DFT results

LiGa3GeBiSb (space group No. 156) by r2SCAN+D4 => shear modulus 35 GPa, Young's modulus 86 GPa
Bi4TeS5 (space group No. 164) by r2SCAN+rVV10 => net moment 0.00 μB per atom
Hf3FeCo2N (space group P4mm) by r²SCAN => volume 14.3 Å³ per atom
Cr3NaSe5 (space group No. 63), (112) slab by r²SCAN => surface energy 0.51 J/m²
β-cristobalite aluminum phosphate by r²SCAN => bulk modulus 129 GPa [expt.: AlPO4 (α-quartz type, P3121): bulk modulus 29.3 GPa (298 K, adiabatic, Hill average from single-crystal constants, ultrasonic pulse)]
Mo3Ni3P2S (space group P-62m) by r²SCAN => density 8.44 g/cm³, cohesive energy 4.94 eV/atom, states at Fermi level 0.938 per eV per atom
Ti3Sr5Si16N28 (space group No. 215) by r²SCAN => density 4.09 g/cm³, energy above competing phases 123 meV/atom, cohesive energy 5.77 eV/atom, states at Fermi level 0.09 per eV per atom
MoV2O6 (space group No. 8) by r2SCAN+U => theoretical least direct gap 0.62 eV
L12 Mn3Ge, (100) slab by r²SCAN => surface energy 1.53 J/m²
PrCu3ScTc3O12 (space group R-3) by r2SCAN+U+rVV10 (remark: 4f moments left out) => largest atomic moment 1.59 μB, magnetisation 0.32 T, lead of parallel spins over the best other order -171 meV per magnetic atom
AuRuTa2 (space group No. 51) by r²SCAN => energy of formation -0.26 eV per atom
GaCr6Ge (space group No. 200), (211) slab by r²SCAN => work function 4.09 eV
Co2NiLiO4 (space group No. 74) by r2SCAN+U => volume 9.1 Å³ per atom
Co5Y (space group No. 74) by r²SCAN => theoretical band gap 0.00 eV
CuPdP (space group No. 189) by r2SCAN+rVV10 => energy of formation -0.19 eV per atom
Fe2MnP3 (space group No. 62), (121) slab by r²SCAN => surface energy 1.70 J/m²